Simulation summary

Compound, Space group, System, Functional, Remark, Surface energy [J/m2]
GaIn3As4, No. 156, "(11-20)-oriented surface, 10.5-Å-thick slab", PBEsol, -, 0.46
Gd2S3-type Sc2O3, Pnma, "(100) surface, 8.4 Å film", LDA, doubtful: it includes the strain energy of another functional's geometry, 1.13
LaPd5Al2, I4/mmm, "(100) surface, 8.3 Å film", PBEsol, -, 1.53
Ag2Te3, No. 71, "(001)-oriented surface, 14.9-Å-thick slab", r2SCAN, -, 0.22
AgNbHf, No. 129, "(100)-oriented surface, 8.5-Å-thick slab", HSEsol, doubtful: it includes the strain energy of another functional's geometry, 2.13
CuRhTi, No. 107, "(110)-oriented surface, 11.1-Å-thick slab", HSE06, doubtful: it includes the strain energy of another functional's geometry, 2.01
Ag4Sn, I4/m, "(110) surface, 13.8 Å film", PET-MAD-S 1.6 (machine-learned potential), -, 0.98
Sc4SbTe3, I4/mmm, "(100) surface, 8.7 Å film", PBEsol, -, 0.47
RbO4Br, No. 62, "(100)-oriented surface, 9.4-Å-thick slab", PBEsol+D3(BJ), doubtful: it includes the strain energy of another functional's geometry, 0.27
K2OsO2Cl4, I4/mmm, "(101) surface, 16.3 Å film", r2SCAN, -, 0.08
TlGaSe2 (thallium gallium diselenide), No. 140, "(100)-oriented surface, 15.9-Å-thick slab", LDA, doubtful: it includes the strain energy of another functional's geometry, 0.27
NiCoFe, No. 62, "(001)-oriented surface, 14.9-Å-thick slab", optPBE-vdW, doubtful: it includes the strain energy of another functional's geometry, 2.40